ScSbSe2Te (space group #160), isolated sheet, 1L; r²SCAN (remark: doubtful: it includes the strain energy of another functional's geometry); E_f -1.00 eV/atom